amorphous InGaZnO$_4$ slab bearing 6.9 OH per square nanometer of surface, band of the antisymmetric deformation of CH3 bonded to Si (6 modes per cell) at the reacting site after the step O-H* + SiMe3(NMe2) → O-SiMe3* + HNMe2, 1.2 nm² supercell
functional: rev-vdW-DF2
remark: such values missed their lab check in r2SCAN+rVV10; one small patch, and a learned potential made the glass; the product may have lower forms
intensity-weighted centroid of the harmonic frequencies: 1406 1/cm

cubic Y2O3 [Ia-3], Al on Y's site next to interstitial O, charge +2, C1 symmetry, local vibrational mode: the 3rd highest of 3
functional: r²SCAN
remark: its lab check passed, but had no case like this; may lie within the host's longitudinal optical band
ν$_{harm}$: 640 1/cm
¹⁸O-labelled mode wavenumber in the harmonic approximation (label replacing the ¹⁶O of the defect): 633 1/cm